r²SCAN+rVV10 run on C30H26N8NiO4S6 (P-1) finished: minimum nickel–sulfur bond distance d_min = 2.17 Å
r²SCAN+U run on Cu2(SeO3)2·H2O (P21/c) finished: minimum hydrogen–oxygen bond distance d_min = 0.98 Å, minimum selenium–oxygen bond distance d_min = 1.69 Å, minimum copper–oxygen bond distance d_min = 1.93 Å
r²SCAN run on Cu4Co2La3 (C2/m) finished: minimum cobalt–copper bond distance d_min = 2.39 Å, minimum lanthanum–cobalt bond distance d_min = 3.05 Å, minimum lanthanum–copper bond distance d_min = 3.07 Å
r²SCAN run on Mg3CoPt12 (P4/mmm) finished: minimum cobalt–platinum bond distance d_min = 2.73 Å, Pt–Pt nearest-neighbor distance = 2.73 Å, minimum magnesium–platinum bond distance d_min = 2.76 Å
r²SCAN run on GaCr4V5 (P4/mmm) finished: minimum vanadium–chromium bond distance d_min = 2.49 Å, minimum vanadium–gallium bond distance d_min = 2.64 Å
r²SCAN run on ordered Ba0.5Ca0.5RuSi (P4mm) finished: minimum ruthenium–silicon bond distance d_min = 2.38 Å, minimum calcium–ruthenium bond distance d_min = 2.99 Å, minimum barium–ruthenium bond distance d_min = 3.38 Å
r²SCAN run on Cu3PtU2Si4 (P-4m2) finished: Si–Si nearest-neighbor distance = 2.38 Å, minimum copper–silicon bond distance d_min = 2.40 Å, minimum platinum–silicon bond distance d_min = 2.42 Å, minimum uranium–silicon bond distance d_min = 3.06 Å
r²SCAN run on Al3Co (Cmcm) finished: minimum cobalt–aluminum bond distance d_min = 2.42 Å
r²SCAN run on InPd4La2Ge3 (P-4m2) finished: minimum palladium–germanium bond distance d_min = 2.47 Å, minimum palladium–indium bond distance d_min = 2.66 Å, minimum lanthanum–palladium bond distance d_min = 3.31 Å
r²SCAN+rVV10 run on CaN2H20B4 (Aea2) finished: minimum nitrogen–hydrogen bond distance d_min = 1.02 Å, minimum boron–hydrogen bond distance d_min = 1.21 Å, minimum calcium–hydrogen bond distance d_min = 2.37 Å
r²SCAN run on Rh3Co3CaAs4 (P-6m2) finished: minimum cobalt–arsenic bond distance d_min = 2.37 Å, minimum rhodium–arsenic bond distance d_min = 2.41 Å, minimum calcium–arsenic bond distance d_min = 2.90 Å
r²SCAN+rVV10 run on Pd2RbSe3 (P-3m1) finished: minimum palladium–selenium bond distance d_min = 2.46 Å, minimum rubidium–palladium bond distance d_min = 3.41 Å
r²SCAN run on Ir4MgLa2Ge3 (P-4m2) finished: minimum iridium–germanium bond distance d_min = 2.48 Å, minimum magnesium–iridium bond distance d_min = 2.60 Å, minimum lanthanum–iridium bond distance d_min = 3.20 Å
r²SCAN+rVV10 run on C8H17NO2 (P2_1) finished: minimum hydrogen–nitrogen bond distance d_min = 1.04 Å, minimum carbon–hydrogen bond distance d_min = 1.09 Å, minimum carbon–oxygen bond distance d_min = 1.25 Å
r²SCAN run on Fe3Ta7B8 (P6/mmm) finished: B–B nearest-neighbor distance = 1.82 Å, minimum iron–boron bond distance d_min = 2.34 Å, minimum tantalum–boron bond distance d_min = 2.39 Å
r²SCAN run on Mn2YP2 (I4/mmm) finished: minimum manganese–phosphorus bond distance d_min = 2.35 Å, minimum yttrium–phosphorus bond distance d_min = 3.03 Å
r²SCAN run on Rh2CeTl3S6 (C2/m) finished: minimum rhodium–sulfur bond distance d_min = 2.40 Å, minimum cerium–sulfur bond distance d_min = 2.72 Å, minimum thallium–sulfur bond distance d_min = 3.14 Å
r²SCAN run on GaCoNi2 (I4/mmm) finished: minimum nickel–cobalt bond distance d_min = 2.50 Å, minimum nickel–gallium bond distance d_min = 2.50 Å
r²SCAN+U run on HgCoV2O7 (C2) finished: minimum vanadium–oxygen bond distance d_min = 1.66 Å, minimum cobalt–oxygen bond distance d_min = 2.07 Å, minimum mercury–oxygen bond distance d_min = 2.23 Å
r²SCAN+rVV10 run on Li2AgCuBr4 (Pmn21) finished: minimum copper–bromine bond distance d_min = 2.43 Å, minimum lithium–bromine bond distance d_min = 2.50 Å, minimum silver–bromine bond distance d_min = 2.69 Å
r²SCAN run on HoCr4Al8 (I4/mmm) finished: Cr–Cr nearest-neighbor distance = 2.59 Å, minimum chromium–aluminum bond distance d_min = 2.60 Å, Al–Al nearest-neighbor distance = 2.73 Å, minimum holmium–aluminum bond distance d_min = 3.13 Å
r²SCAN run on ZnPdIrHf (F-43m) finished: minimum hafnium–iridium bond distance d_min = 2.73 Å, minimum hafnium–palladium bond distance d_min = 2.73 Å, minimum iridium–zinc bond distance d_min = 2.73 Å
r²SCAN+U run on Ba4InPu3O12 (P-1) finished: minimum plutonium–oxygen bond distance d_min = 2.11 Å, minimum indium–oxygen bond distance d_min = 2.17 Å, minimum barium–oxygen bond distance d_min = 2.79 Å
r²SCAN run on Sn6In2Ca (C2/m) finished: Sn–Sn nearest-neighbor distance = 2.93 Å, minimum indium–tin bond distance d_min = 3.19 Å, minimum calcium–tin bond distance d_min = 3.26 Å
r²SCAN run on Au11PtBa (C2/m) finished: Au–Au nearest-neighbor distance = 2.73 Å, minimum platinum–gold bond distance d_min = 2.80 Å, minimum barium–gold bond distance d_min = 3.32 Å
r²SCAN run on Pt3YAs (I4mm) finished: minimum platinum–arsenic bond distance d_min = 2.33 Å, minimum yttrium–platinum bond distance d_min = 2.98 Å
r²SCAN run on Ba3BN3 (P4/mmm) finished: minimum boron–nitrogen bond distance d_min = 1.35 Å, minimum barium–nitrogen bond distance d_min = 2.51 Å
r²SCAN+rVV10 run on Pa2SeBr8 (C2/m) finished: minimum protactinium–bromine bond distance d_min = 2.63 Å, minimum protactinium–selenium bond distance d_min = 2.72 Å
r²SCAN run on AuPd9Zr2 (P4/mmm) finished: minimum zirconium–palladium bond distance d_min = 2.75 Å, Pd–Pd nearest-neighbor distance = 2.80 Å, minimum palladium–gold bond distance d_min = 2.82 Å
r²SCAN+U run on CsFeVF6 (Imma) finished: minimum vanadium–fluorine bond distance d_min = 1.91 Å, minimum iron–fluorine bond distance d_min = 2.00 Å, minimum cesium–fluorine bond distance d_min = 3.16 Å
r²SCAN run on AlGa4Ag (C2/c) finished: Ga–Ga nearest-neighbor distance = 2.67 Å, minimum gallium–aluminum bond distance d_min = 2.70 Å, minimum silver–aluminum bond distance d_min = 2.72 Å
r²SCAN run on Pd3NiZr2HfAs4 (Pm) finished: minimum nickel–arsenic bond distance d_min = 2.40 Å, minimum palladium–arsenic bond distance d_min = 2.45 Å, minimum zirconium–arsenic bond distance d_min = 2.64 Å, minimum hafnium–arsenic bond distance d_min = 2.71 Å